- FeMg2CaH8 (P-3m1, No. 164), start: r²SCAN: G0W0@r2SCAN lowest direct Eg^QP (G0W0 from r2SCAN) 3.62 eV, Eg,dir − Eg (G0W0 on r2SCAN) 0.10 eV
- cadmium pyrosulfate (P21/c, No. 14), start: r²SCAN: G0W0@r2SCAN lowest direct Eg^QP (G0W0 from r2SCAN) 7.97 eV, Eg,dir − Eg (G0W0 on r2SCAN) 0.00 eV
- RhAl3O6 (R3, No. 146), start: r²SCAN: G0W0@r2SCAN lowest direct Eg^QP (G0W0 from r2SCAN) 4.93 eV, Eg,dir − Eg (G0W0 on r2SCAN) 0.01 eV
- Be4ZnO5 (P21, No. 4): G0W0@r2SCAN lowest direct Eg^QP (G0W0 from r2SCAN) 8.14 eV, Eg,dir − Eg (G0W0 on r2SCAN) 0.07 eV
- AgYTl2Te3 (P21/m, No. 11), start: r²SCAN: G0W0@r2SCAN lowest direct Eg^QP (G0W0 from r2SCAN) 1.96 eV, Eg,dir − Eg (G0W0 on r2SCAN) 0.55 eV
- TaAg2KS4 (Ama2, No. 40), start: r²SCAN: G0W0@r2SCAN lowest direct Eg^QP (G0W0 from r2SCAN) 3.47 eV, Eg,dir − Eg (G0W0 on r2SCAN) 0.10 eV
- PtNa2H4 (I4/mmm, No. 139), start: r²SCAN: G0W0@r2SCAN lowest direct Eg^QP (G0W0 from r2SCAN) 4.47 eV, Eg,dir − Eg (G0W0 on r2SCAN) 0.02 eV
- Rb3CdF5 (P4/mmm), start: r²SCAN: G0W0@r2SCAN lowest direct Eg^QP (G0W0 from r2SCAN) 8.58 eV, Eg,dir − Eg (G0W0 on r2SCAN) 1.01 eV